Simulation summary

With ωB97X-D3(BJ), we obtain for gaseous SnCl2(OH)2⁻ (doublet, anion of: dichlorodihydroxotin) a Hirshfeld charge on the Sn atom of 0.39 e, a Hirshfeld charge on each Cl atom of -0.40 e, a Hirshfeld charge on each hydroxo ligand of -0.30 e, a Hirshfeld spin population on the Sn atom of 0.53, a Hirshfeld spin population on each Cl atom of 0.17 and a Hirshfeld spin population on each hydroxo ligand of 0.07. Calculations on gaseous SnH2(NH2)⁺ (singlet, cation of: amidodihydridotin) with ωB97X-D3(BJ) yield a Hirshfeld charge on the Sn atom of 0.91 e, a Hirshfeld charge on each lone H on the central Sn of 0.02 e and a Hirshfeld charge on the amido ligand of 0.05 e. With ωB97X-D3(BJ), we obtain for gaseous SnFCl3 (name: trichlorofluorotin) a Hirshfeld charge on the Sn atom of 0.65 e, a Hirshfeld charge on the F atom of -0.27 e and a Hirshfeld charge on each Cl atom of -0.13 e. Calculations on gaseous SnMe3(dmp)⁺ (doublet, rearranged, cation of: (3-dimethylaminopropyl)trimethyltin) with ωB97X-D3(BJ) yield a Hirshfeld charge on the Sn atom of 0.58 e and a Hirshfeld spin population on the Sn atom of 0.04. Calculations on gaseous SnCl2(OiPr) (name: dichloro(isopropoxo)tin) with ωB97X-D3(BJ) yield a Hirshfeld charge on the Sn atom of 0.53 e, a least positive Hirshfeld charge on one Cl atom of -0.20 e, a most positive Hirshfeld charge on one Cl atom of -0.18 e, a Hirshfeld charge on the isopropoxo ligand of -0.15 e, a Hirshfeld spin population on the Sn atom of 0.56 and a lowest Hirshfeld spin population on one Cl atom of 0.13. Calculations on gaseous SnCl(NMe2)2⁻ (singlet, anion of: chlorobis(dimethylamido)tin) with ωB97X-D3(BJ) yield a Hirshfeld charge on the Sn atom of 0.20 e, a Hirshfeld charge on the Cl atom of -0.40 e and a Hirshfeld charge on each dimethylamido ligand of -0.41 e. With ωB97X-D3(BJ), we obtain for gaseous SnCl3⁺ (singlet, cation of: tin trichloride) a Hirshfeld charge on the Sn atom of 0.88 e and a Hirshfeld charge on each Cl atom of 0.04 e. Calculations on gaseous SnH2(OMe) (name: dihydrido(methoxo)tin) with ωB97X-D3(BJ) yield a Hirshfeld charge on the Sn atom of 0.40 e, a least positive Hirshfeld charge on one lone H on the central Sn of -0.09 e, a most positive Hirshfeld charge on one lone H on the central Sn of -0.08 e, a Hirshfeld charge on the methoxo ligand of -0.24 e, a Hirshfeld spin population on the Sn atom of 0.71 and a Hirshfeld spin population on each lone H on the central Sn of 0.09.